DFT results

LDA run on SnPbCl4 (P2/m) finished: effective mass of electrons = 0.52 m_e
GGA-PBEsol run on CuInW2O8 (C2/c), +2.25% shear strain between [001] and [010] (remark: doubtful) finished: effective mass of electrons = 1.12 m_e
r²SCAN run on NaH2N (I-4) finished: effective mass of electrons = 0.49 m_e
r²SCAN run on beta-silicon nitride finished: effective mass of electrons = 0.49 m_e [experiment: Si3N4 (amorphous): electron mass 0.5 m_e (film, approximate value)]